Simulation summary

Task: estimate the hybrid DFT (HSE06) result for a neutral Si-on-Ge antisite in Si2GeSn [R3m] (28-atom cell).
Answer: calculated widest gap near the Fermi level 0.665 eV and calculated gap between filled and empty levels 0.665 eV